Formula, Symmetry, Method, Result
Rb2KScF6, I4/m, r2SCAN meta-GGA, optical permittivity ε_opt 2.06; minimum optical vibrational frequency 18 cm^-1; highest optical phonon frequency for q → 0 including the nonanalytic term 544 cm^-1; largest principal refractive index 1.44; largest principal value of Z*(Sc) 3.36 e
RuSbAs, "Pmn21, orthorhombic", r2SCAN meta-GGA, optical permittivity ε_opt 21.24; minimum optical vibrational frequency 99 cm^-1; highest optical phonon frequency for q → 0 including the nonanalytic term 298 cm^-1; largest principal refractive index 4.99; ⟨Z*⟩(Ru) -6.18 e
ScSF, "Pmmn, orthorhombic", r2SCAN meta-GGA, optical permittivity ε_opt 4.60
Ba2Ca(BO3)2, C2/m, r2SCAN meta-GGA, optical permittivity ε_opt 3.22; frequency of the softest optical mode at the Brillouin-zone center 78 cm^-1; highest optical phonon frequency for q → 0 including the nonanalytic term 1332 cm^-1
thallium magnesium chloride, "P63/mmc, hexagonal", r2SCAN meta-GGA, optical permittivity ε_opt 3.49
rhombohedral LaOF, R-3m, r2SCAN meta-GGA, "optical permittivity ε_opt 3.13; frequency of the softest optical mode at the Brillouin-zone center 90 cm^-1; highest optical phonon frequency for q → 0 including the nonanalytic term 547 cm^-1; minimum principal static dielectric constant εs,min 7.09"
CaAg2S2, "P-3m1, trigonal", r2SCAN meta-GGA, optical permittivity ε_opt 6.45; minimum optical vibrational frequency 79 cm^-1; highest optical phonon frequency for q → 0 including the nonanalytic term 293 cm^-1; Ag vibrational wavenumber (in phase with its own images) 79 cm^-1
Na2(BF4)F, I41/amd, r2SCAN meta-GGA, optical permittivity ε_opt 1.69
rubidium stannate, "Cmcm, orthorhombic", r2SCAN meta-GGA, optical permittivity ε_opt 3.03; frequency of the softest optical mode at the Brillouin-zone center 19 cm^-1; highest optical phonon frequency for q → 0 including the nonanalytic term 705 cm^-1
AlSi2O4(PO4), "P1, triclinic", r2SCAN meta-GGA, optical permittivity ε_opt 2.23; frequency of the softest optical mode at the Brillouin-zone center 59 cm^-1; highest optical phonon frequency for q → 0 including the nonanalytic term 1283 cm^-1
NaBa3Cl7, "P63, hexagonal", r2SCAN meta-GGA, optical permittivity ε_opt 2.84
alpha-tantalum oxyphosphate, -, r2SCAN meta-GGA, optical permittivity ε_opt 3.72; frequency of the softest optical mode at the Brillouin-zone center 45 cm^-1; highest optical phonon frequency for q → 0 including the nonanalytic term 1238 cm^-1; average polar-mode frequency ⟨ω⟩ 300 cm^-1
Cs2RbLuF6, "P21/c, monoclinic", r2SCAN meta-GGA, optical permittivity ε_opt 2.14; frequency of the softest optical mode at the Brillouin-zone center 32 cm^-1; highest optical phonon frequency for q → 0 including the nonanalytic term 483 cm^-1
NaBP2O7, "Pcca, orthorhombic", r2SCAN meta-GGA, optical permittivity ε_opt 2.14
K4Ba2Sb2O, "I4/mmm, tetragonal", r2SCAN meta-GGA, optical permittivity ε_opt 6.28; frequency of the softest optical mode at the Brillouin-zone center 45 cm^-1; highest optical phonon frequency for q → 0 including the nonanalytic term 322 cm^-1; average polar-mode frequency ⟨ω⟩ 50 cm^-1
iron sulfarsenide, "P21, monoclinic", r2SCAN meta-GGA, optical permittivity ε_opt 19.75; minimum optical vibrational frequency 149 cm^-1; highest optical phonon frequency for q → 0 including the nonanalytic term 462 cm^-1; largest principal refractive index 4.48; ⟨Z*⟩(Fe) -4.89 e
NaMgBN2, "I-4m2, tetragonal", r2SCAN meta-GGA, optical permittivity ε_opt 3.27; minimum optical vibrational frequency 76 cm^-1; highest optical phonon frequency for q → 0 including the nonanalytic term 1877 cm^-1; polar coupling factor 1/ε(∞) − 1/ε(0) 0.226
RbLiHfSe3, Cmcm, r2SCAN meta-GGA, optical permittivity ε_opt 6.20; minimum optical vibrational frequency 37 cm^-1; highest optical phonon frequency for q → 0 including the nonanalytic term 459 cm^-1; largest principal refractive index 2.73; largest principal value of Z*(Hf) 7.52 e
Sr2NiZrO6, "R-3, rhombohedral", r2SCAN meta-GGA, optical permittivity ε_opt 7.08; minimum optical vibrational frequency 27 cm^-1; highest optical phonon frequency for q → 0 including the nonanalytic term 799 cm^-1; largest principal refractive index 2.66; largest principal value of Z*(Zr) 7.56 e
ScSeCl, "Pmmn, orthorhombic", r2SCAN meta-GGA, optical permittivity ε_opt 5.51
HgICl, "Pmc21, orthorhombic", r2SCAN meta-GGA, optical permittivity ε_opt 4.68
TlCuThTe3, Cmcm, r2SCAN meta-GGA, optical permittivity ε_opt 9.64
scheelite-type thallium(I) perrhenate, -, r2SCAN meta-GGA, optical permittivity ε_opt 3.56; frequency of the softest optical mode at the Brillouin-zone center 39 cm^-1; highest optical phonon frequency for q → 0 including the nonanalytic term 987 cm^-1
Li5NCl2, P-6m2, r2SCAN meta-GGA, optical permittivity ε_opt 3.32; minimum optical vibrational frequency 31 cm^-1; highest optical phonon frequency for q → 0 including the nonanalytic term 694 cm^-1